Computed values

| Formula | Symmetry | System | Theory | Remark | Result |
|---|---|---|---|---|---|
| LaAuZnAs₂ | P3m1, #156 | - | AM05 | - | energy of formation -0.62 eV/atom |
| KMg₄Sb₃ | R3̄m, #166 | - | PBEsol | doubtful | static permittivity 14.7 |
| Gd5YAg4Al2 | I4/mmm | - | SevenNet-0 (machine-learned potential) | - | energy of formation -0.36 eV/atom |
| MgPbCdSnTe4 | P2/m | - | MACE-MPA-0 (machine-learned potential) | - | lowest optical phonon at the zone centre (negative if imaginary) 30.86 cm⁻¹ |
| Ca2SnO4 | Pbam | - | PBEsol | - | energy of formation -2.58 eV/atom |
| HfSn₂GeO₈ | Cmm2, #35 | - | vdW-DF-cx | doubtful: it includes the strain energy of another functional's geometry | energy of formation -2.27 eV/atom |
| GaAl2BAs4 | R3m | - | HSE06 | - | calculated band gap 1.03 eV |
| Sc₃Zn | I4/mmm, #139 | - | r²SCAN | - | density of states within about 0.2 eV of the Fermi level 1.535 states/eV per atom; mean Fermi velocity 1.724 10⁵ m/s; Drude plasma energy (mean over directions) 2.686 eV; Drude plasma energy (in the basal plane) 2.416 eV; Drude plasma energy (along c) 3.158 eV; resistivity times mean free path, ρλ (mean over directions) 13.93 10⁻¹⁶ Ω m² |
| LiSrZnF₆ | P312, #149 | +0.75% biaxial strain in the (0001) plane | r²SCAN | - | lowest optical phonon at the zone centre (negative if imaginary) 76.42 cm⁻¹ |
| Cs₃RbPd₂Te₄ | C2, #5 | - | PBEsol | - | volume 36.4 Å³/atom |
| KTlHfF₆ | P312, #149 | - | LDA | - | calculated band gap 4.62 eV |
| CdPtIn | F4̄3m, #216 | - | HISS | - | density of states within about 0.4 eV of the Fermi level 0.353 states/eV per atom |